Calculated properties

Calculations on double perovskite Ba2ScNbO6 (Fm-3m) (compare: mixture) with RPBE against the same mixture yield an energy in RPBE above the mixture of its competing phases of -66 meV per atom. With r2SCAN meta-GGA, we obtain for rhombohedral WReBeC2 (R-3m, rhombohedral) a density of 13.99 g/cm³, an energy above competing phases of 65 meV/atom, a cohesive energy of 7.05 eV/atom and a states at Fermi level of 0.19 per eV per atom. Calculations on CsLiMgSn (Pmn21) with r2SCAN meta-GGA yield a density of 3.31 g/cm³, an energy above competing phases of 3 meV/atom and a cohesive energy of 2.13 eV/atom. Calculations on cubic Ru3Sn7 (Im-3m, cubic) with DFT (PBE) yield a formation energy of -0.2 eV/atom. With DFT (PBE), we obtain for tetragonal V3O2N (P4/mmm, tetragonal) a shear modulus of 167 GPa and a Young's modulus of 414 GPa. Calculations on monoclinic Ag5Ni2Sb2O10 (C2/m, monoclinic) with r2SCAN meta-GGA yield a largest atomic moment of 1.64 μB, a magnetisation of 0.00 T and a lead of parallel spins over the best other order of -2 meV per magnetic atom. With a study of an altermagnet's splitting in HSE06 (with r²SCAN+U's k-mesh correction), we obtain for orthorhombic NaFeCl4 (P212121, orthorhombic) (remark: from a coarse k-mesh) a mean altermagnetic splitting in HSE06 of 0.008 eV. With r2SCAN meta-GGA, we obtain for Zr6CoTl2 (P-62m) a largest atomic moment of 0.14 μB, a magnetisation of 0.09 T, a size of the spin polarisation at Fermi level of 1 % and a lead of parallel spins over the best other order of 7 meV per magnetic atom. With r2SCAN meta-GGA, we obtain for KNaAg2(CO3)2 (P1) a density of 4.07 g/cm³ and a cohesive energy of 4.69 eV/atom. With DFT (PBE), we obtain for trigonal Li2Nb3B4O3 (P-3m1, trigonal) a magnetic moment of 0.0 μB/atom. With r2SCAN meta-GGA, we obtain for monoclinic BaBeSi2O6 (P21, monoclinic) an energy above competing phases of 24 meV/atom. With r²SCAN+rVV10, we obtain for orthorhombic NiCoPS3 (Pmn21, orthorhombic) a volume of 14 Å³/atom. With r2SCAN meta-GGA, we obtain for tetragonal LiBiGeO4 (I-4, tetragonal) a magnetic moment of 0.0 μB/atom. With HSE06 hybrid DFT, we obtain for Na2ZrCl6 (Pnnm) a theoretical least direct gap of 4.87 eV. With r2SCAN meta-GGA, we obtain for zircon-type YbVO4 a largest atomic moment of 0.96 μB and a lead of parallel spins over the best other order of 2 meV per magnetic atom. With HSE06 hybrid DFT, we obtain for rhombohedral SrTeO3 (R3m, rhombohedral) a theoretical least direct gap of 2.31 eV.